| crystal | system | method | remark | result |
|---|---|---|---|---|
| C₂H₄/Rh(100) | A = 1.16 nm² | optB88-vdW//rev-vdW-DF2 | - | mean energy of adsorption per adsorbed species at 6.0 nm⁻² (more negative = stronger binding, zero = unbound) -1.10 eV; mean energy of adsorption per adsorbed species at 6.9 nm⁻² (more negative = stronger binding, zero = unbound) -0.88 eV |
| layer of adsorbed NO on aluminum-terminated Ni₂Al₃ (101̄1) | A = 1.21 nm² | optB88-vdW//rev-vdW-DF2 | not checked against measurements; at best metastable in rev-vdW-DF2; lies above a mixture of thinner and denser layers in rev-vdW-DF2 | mean energy of adsorption per adsorbed species at 8.3 nm⁻² (more negative = stronger binding, zero = unbound) -3.80 eV |
| AlCl adlayer/Al-terminated D0₂₃-ZrAl₃(110) | A = 1.47 nm² | r2SCAN+rVV10//rev-vdW-DF2 | not checked against measurements | mean energy of adsorption per adsorbed species at 0.7 nm⁻² (more negative = stronger binding, zero = unbound) -2.24 eV; mean energy of adsorption per adsorbed species at 2.7 nm⁻² (more negative = stronger binding, zero = unbound) -2.46 eV; mean energy of adsorption per adsorbed species at 4.1 nm⁻² (more negative = stronger binding, zero = unbound) -2.46 eV; mean energy of adsorption per adsorbed species at 5.4 nm⁻² (more negative = stronger binding, zero = unbound) -2.47 eV; mean energy of adsorption per adsorbed species at 6.8 nm⁻² (more negative = stronger binding, zero = unbound) -2.41 eV; mean energy of adsorption per adsorbed species at 8.2 nm⁻² (more negative = stronger binding, zero = unbound) -2.36 eV |
| an adlayer of NH3 on Al-terminated NiAl(100) | 1.0 nm² cell | rev-vdW-DF2 | not checked against measurements | mean energy of adsorption per adsorbed species at 1.0 nm⁻² (more negative = stronger binding, zero = unbound) -1.30 eV; mean energy of adsorption per adsorbed species at 2.0 nm⁻² (more negative = stronger binding, zero = unbound) -1.28 eV; mean energy of adsorption per adsorbed species at 3.0 nm⁻² (more negative = stronger binding, zero = unbound) -1.24 eV; mean energy of adsorption per adsorbed species at 4.0 nm⁻² (more negative = stronger binding, zero = unbound) -1.18 eV; mean energy of adsorption per adsorbed species at 5.0 nm⁻² (more negative = stronger binding, zero = unbound) -1.06 eV; mean energy of adsorption per adsorbed species at 6.0 nm⁻² (more negative = stronger binding, zero = unbound) -0.99 eV |